| Formula | Case | Method | Remark | IP [eV] |
|---|---|---|---|---|
| Hf3S4Se2 | nanosheet | DFT (PBEsol) | - | 5.80 |
| Ge2Bi2S5 | sheet | TASK | - | 5.80 |
| GeBiSbS4 | sheet | rev-vdW-DF2 | - | 5.85 |
| HfZrTi2Se8 | sheet, +1% uniaxial strain in its plane, at right angles to a shortest lattice vector, other dimensions held | HSE06 hybrid DFT | - | 5.83 |
| SnMgSSe | nanosheet | HSE06 hybrid DFT | doubtful | 6.19 |
| Sb2S3 | nanosheet, uniaxial ε = -0.8% along the shortest lattice translation | DFT-LDA | - | 5.59 |
| ScSbSe3 | nanosheet, isotropic in-plane strain of +1.6% | DFT-LDA | doubtful | 6.50 |
| GdI3 | nanosheet | PBEsol+U | - | 5.82 |